First-principles data

Calculations on the CHCC(CH)CHC* fragmentation step giving CHCCHC* + CHC* on an Ru(10-15) slab with optB88-vdW//rev-vdW-DF2 (remark: the same calculation in rev-vdW-DF2 missed its lab check) yield an ETS − EIS, with the adsorbed reactant as initial state of 0.45 eV. With rev-vdW-DF2, we obtain for the reaction CH3NH2* → CH3* + NH2* on Mo(321) (remark: this method missed its lab check) an ETS − EIS, with the adsorbed reactant as initial state of 1.15 eV and an apparent activation barrier, referenced to the gas-phase reactant of -0.21 eV.